Compound	Symmetry	Functional	Result
TmFe2Si2	I4/mmm, No. 139	r²SCAN	G 71 GPa; Young's modulus 181 GPa
YNiC2	Amm2	PBEsol	total magnetic moment per atom 0.0 μB per atom
cubic antiperovskite Ca3SbN	-	HSE06	calculated direct gap Eg^dir 1.10 eV; calculated band gap with SOC 0.97 eV; theoretical density 3.73 g/cc; decomposition energy (negative if stable) -144 meV/atom
CdSb2F8	C2/c, No. 15	optB86b-vdW	atomic volume 15 Å³/atom
CaMgGeO4	Pnma, No. 62	HSE06	highest principal lattice thermal conductivity at 300 K from the Peierls–Boltzmann equation with the HSE06 hybrid functional 6.98 W/mK
Pm2AgHg	Fm-3m	r²SCAN+rVV10	G 23 GPa; Young's modulus 61 GPa
Ba2CaSn2N2	P2_1/m, No. 11	r²SCAN	room-temperature resistivity 56 μΩ-cm
Rb2Cu2SnTe4	Ibam, No. 72	r²SCAN	theoretical density 5.13 g/cc; decomposition energy (negative if stable) 30 meV/atom; energy of cohesion 2.97 eV atom⁻¹